HgInPSe (No. 160); r2SCAN; magnetic moment: 0.00 Bohr magnetons per atom
Ba3YMg8(PO4)8 (No. 147); r2SCAN0 (remark: the magnetic order is undecided); magnetic moment: 0.02 Bohr magnetons per atom
CdZn2Te3 (No. 9); HSE06+D3; magnetic moment: 0.00 Bohr magnetons per atom
Ru3Ir (No. 194); r2SCAN; magnetic moment: 0.00 Bohr magnetons per atom
Th5AsS4 (No. 71); PBEsol; magnetic moment: 0.00 Bohr magnetons per atom
HfTi2Ge (Cmcm); PBEsol; magnetic moment: 0.00 Bohr magnetons per atom
Sr2Bi2S5 (No. 62); r2SCAN; magnetic moment: 0.00 Bohr magnetons per atom
NiFe8Ga7Te8O48 (No. 5); HSE06 (remark: the magnetic order is undecided); magnetic moment: 0.12 Bohr magnetons per atom
K3AsSe4 (No. 62); r2SCAN; magnetic moment: 0.00 Bohr magnetons per atom
wurtzite magnesium selenide; r2SCAN; magnetic moment: 0.00 Bohr magnetons per atom
Ba2Sb2O5 (No. 11); HSE06; magnetic moment: 0.00 Bohr magnetons per atom
Heusler CuAuZn2; r2SCAN; magnetic moment: 0.00 Bohr magnetons per atom
Ba2In (No. 62); r2SCAN (remark: the magnetic order is undecided); magnetic moment: 0.17 Bohr magnetons per atom
SrCu2Se2 (No. 62); r2SCAN; magnetic moment: 0.00 Bohr magnetons per atom
In8As7P (F-43m); r2SCAN+rVV10; magnetic moment: 0.00 Bohr magnetons per atom
SrCu6Ga6 (No. 71); r2SCAN; magnetic moment: 0.00 Bohr magnetons per atom